DFT results

[PET-MAD-S 1.6 (machine-learned potential)] HgAsP (space group P3m1): heat of formation = 0.06 eV per atom